r²SCAN shifted to the HSE06 gap run on LiGaSiO4 [Pna21] finished: onset of direct absorption at 1 per μm = 6.77 eV, calculated onset above band gap = 0.54 eV, onset of direct absorption at 10 per μm = 7.31 eV, direct absorption at 589 nm = 0.00 per μm, efficiency of an ideal solar cell 0.5 μm thick by direct absorption = 0.0 %
r²SCAN shifted to the HSE06 gap run on Cs2(NH3)H2 [Cm, no. 8] finished: onset of direct absorption at 1 per μm = 4.00 eV, calculated onset above band gap = 0.08 eV, onset of direct absorption at 10 per μm = 4.33 eV, direct absorption at 589 nm = 0.00 per μm, efficiency of an ideal solar cell 0.5 μm thick by direct absorption = 0.0 %